We ran r2SCAN+rVV10 on a single Rh adatom at a B-type step on Rh(111) with 50% Zn in the edge row, at every other site (remark: this method missed its lab check on metal adatoms; the adatom is metastable, as it's lower once it enters or rearranges the surface; the slab's magnetism may be an artefact; the added element's arrangement is assumed) and found that its adsorption energy at the step's foot, from the free atom (negative if bound) is -5.024 eV.
We ran r2SCAN + a Boltzmann size-effect model on Rh2Si [Pnma] ((111) top surface, current along [1-10], single crystal with fully diffuse surfaces) (remark: not checked against measurements; its bulk resistivity comes from a calculation that missed its lab check) and found that its thin-film resistivity at 295 K (5 nm thick) is 77.2 μΩ cm, its thin-film resistivity at 295 K (10 nm thick) is 68.9 μΩ cm and its thin-film resistivity at 295 K (20 nm thick) is 64.9 μΩ cm.
We ran a collision-limit estimate on ωB97M(2)//PBE0-D3(BJ) on the gas-phase reaction GeCl3(NHiPr) → GeCl3 + NHiPr (remark: not checked against measurements) and found that its log10 of an upper bound on the high-pressure rate constant in s⁻¹ (200 °C) is -17.8, its log10 of an upper bound on the high-pressure rate constant in s⁻¹ (300 °C) is -11.2 and its log10 of an upper bound on the high-pressure rate constant in s⁻¹ (400 °C) is -6.5.
We ran DFT-r2SCAN on Hf0.5Zr0.5O2 (polar orthorhombic, Pca2_1) co-doped with Gd on 12.5% and Ce on 6.25% of cation sites, with charge-compensating vacancies on 3.12% of the O sublattice (fully relaxed, single Hf13Zr13Gd4Ce2O62 SQS) (remark: not checked against measurements; the polar phase is strongly distorted; a more distorted form of the stress-free polar phase is lower) and found that its Hill bulk modulus is 204 GPa and its Hill shear modulus is 79 GPa.
When an O atom (bonded to 4 In; 3.19 Å from the defect) at an O vacancy holding one H (charge -1; as H on metal; the missing O was bonded to 1 In and 2 Ga; nearest metals Ga at 1.8 Å, In at 2.0 Å, Ga at 2.7 Å, Ga at 3.0 Å and Ga at 3.5 Å) in a-InGaO (In:Ga = 3:1) is calculated with DFT-r2SCAN (remark: not checked against measurements; a learned potential made the glass; it may ionize in a larger cell; metals trap two of the electrons, and in HSE06 such forms are almost never as stable as charge +1; without the cell's charged background, about 0.2 eV higher per unit of positive charge; with the core hole its sign may differ), the initial-state O 1s binding-energy shift (relative to its element's mean in the defect-free film) is -0.43 eV and the initial-state O 1s binding-energy shift (relative to the same atom without the defect) is -0.15 eV.
We ran r2SCAN on HSE06 geometries on a defect pair of nitrogen incorporated on the oxygen sublattice and the magnesium vacancy in periclase (MgO) (charge -2, spin 1/2, about C4v symmetry, nucleus: N with 5 Mg at 2.09 to 2.10 Å, part of the defect and with the most spin) (remark: in a test radical the isotropic part was over 25% off the all-electron value) and found that its isotropic ¹⁴N hyperfine coupling a is 45.0 MHz and its axial ¹⁴N hyperfine coupling b (A∥ = a + 2b) is 37.5 MHz.
We ran ωB97X-D3(BJ) on the gas-phase insertion pathway from MoO2Cl2 + SiF2 to MoO2(SiClF2)Cl (remark: a species has a lower, rearranged form) and found that its reaction entropy at 298 K and 1 bar is -152.9 J/(mol K) and its zero-point contribution to the reaction enthalpy is 6.5 kJ/mol.
We ran DFT-r2SCAN on t-HfO2 (P42/nmc) (epitaxially strained to the (001) plane of the polar phase at -3% biaxial strain, in its own lowest-energy orientation) (remark: not checked against measurements) and found that its shortest edge of the pseudocubic cell is 4.879 Å, its middle edge of the pseudocubic cell is 5.089 Å and its longest edge of the pseudocubic cell is 5.248 Å.
We ran r2SCAN + one-dimensional multiphonon theory with HSE06 coupling on rhodium incorporated on the zirconium sublattice in m-ZrO2 (μ_tot(q = 0) = 1 μB, μ_tot(q = -1) = 0 μB) (remark: the host also self-traps holes; other routes probably dominate; such values missed their lab check badly, and real capture can be far faster) and found that its direct multiphonon capture cross-section at 300 K (hole capture at charge -1) is 2.7e-16 cm².
We ran r2SCAN on r2SCAN+rVV10 geometries on an O atom (in CH3O3S; bonded to S, and to Al of the surface) of reacted MeSO3H (split into CH3O3S (on Al) and H (on O)) on a-Al2O3 with OH coverage of 7.2 nm⁻² (areal coverage of 0.90 per square nanometer) (remark: one small patch, and a learned potential made the glass; the surface is metastable, as it has a lower form; other products may be lower) and found that its Bader charge of O (ground state) is -1.44 e, its Bader charge of O (with the core hole, counting its charge) is -0.81 e and its adsorbate's gain of Bader electrons with the core hole (which overstates the charge transfer) is 0.11.
When an adlayer of atomic Si on Si-terminated IrSi(011) (axes b < a < c) (1.57 nm² cell) is calculated with rev-vdW-DF2 (remark: not checked against measurements), the mean formation energy per adsorbate (0.6 per nm², against SiH4(g) and H2(g)) is -0.73 eV, the mean formation energy per adsorbate (2.5 per nm², against SiH4(g) and H2(g)) is -0.68 eV, the mean formation energy per adsorbate (7.6 per nm², against SiH4(g) and H2(g)) is -0.56 eV, the mean formation energy per adsorbate (10.2 per nm², against SiH4(g) and H2(g)) is -0.47 eV, the mean formation energy per adsorbate (12.7 per nm², against SiH4(g) and H2(g)) is -0.40 eV and the mean formation energy per adsorbate (16.5 per nm², against SiH4(g) and H2(g)) is -0.31 eV.
We ran B2GP-PLYP-D3(BJ)//ωB97X-D3(BJ) on ion-pair production in the gas phase (e + CHBr3 → CHBr2⁺ + Br⁻ + e) (remark: not checked against measurements) and found that its thermochemical threshold energy at 0 K is 7.29 eV.
When crystalline silicon (Fd-3m) doped to 1.5×10²¹ cm⁻³ with substitutional gallium (3.12 atomic percent) (periodic dopant array, charge state q = 0, cell fixed to the undoped r2SCAN lattice, local symmetry -43m) is calculated with DFT-r2SCAN (remark: not checked against measurements), the mean nearest-neighbor distance of Ga is 2.387 Å, the displacement of Ga from the lattice site is 0.00 Å and the mean nearest-neighbor distance of the replaced atom in the undoped host is 2.357 Å.
We ran DFT-r2SCAN on Y:ZrO2 in the antipolar Pbca phase, 6.25 cation% Y, with compensating V_O on 1.56% of O sites (-1% biaxial strain relative to the polar phase's (111) plane, lowest-energy orientation for this phase, one Zr30Y2O63 SQS cell) (remark: not checked against measurements) and found that its shortest edge of the pseudocubic cell is 5.047 Å, its middle edge of the pseudocubic cell is 5.111 Å and its longest edge of the pseudocubic cell is 5.263 Å.
We ran DFT-r2SCAN on doubly H-occupied O vacancy in low-density a-InGaZnO4, ρ = 5.24 g cm⁻³ (site-averaged value) (remark: a learned potential made the glass; not checked against measurements; the RPA puts such levels lower in energy) and found that its transition level below conduction band (+2/0) is -0.53 eV and its transition level below conduction band (+2/0, after any downhill hop at each charge) is -0.40 eV.
When an O atom (bonded to 2 In and 2 Zn at 1.94 to 2.21 Å) in amorphous multicomponent oxide with In, Ga and Zn cations in a mole ratio of 1:3:6 (melt-quench model no. 1, without defects) is calculated with HSE06 on r2SCAN geometries (remark: such values missed their lab check; a learned potential made the glass; the sign means little, as η is near 1), the quadrupole coupling C_Q of ¹⁷O is -1.51 MHz.